crystal & space group & system & method & remark & result \\
\hline
trigonal NiPd₂In₃ & P3m1 & - & r2SCAN & - & formation enthalpy -0.11 eV atom⁻¹ \\
tetragonal MgAu₂F₁₂ & P-4m2 & at 0.5 GPa & rev-vdW-DF2 & - & calculated smallest direct gap 1.248 eV \\
cubic Ba₂UMnS₆ & Fm-3m & +0.5% uniaxial strain along [110] & r2SCAN & - & total magnetic moment per atom 0.50 μ_B/atom \\
trigonal HfWS₂Te₂ & P3m1 & - & HSE06 & - & calculated band-gap energy 0.00 eV \\
tetragonal Hg₂CdSTe₂ & I-4m2 & - & PBEsol & - & mean atomic volume 31.3 Å3/atom \\
C4H10N4Te2 & P-1 & at 4 GPa & r2SCAN+D3(BJ) & - & calculated band-gap energy 2.00 eV \\
tetragonal CdTiN₂ & I-42d & - & PBEsol & - & electron band mass 0.66 m_e \\
tetragonal barium iron tantalate & P4/mmm & +1.6% biaxial strain in the (001) plane & r2SCAN & not the ground state & density of states within about 0.2 eV of the Fermi energy 0.129 states/eV per atom; electron spin polarization in an energy window around EF -65.74 %; largest single-site spin moment (m_max) 4.073 μB; strain energy 5.905 meV atom⁻¹; mean in-plane normal stress in the tension-positive convention 4.496 GPa \\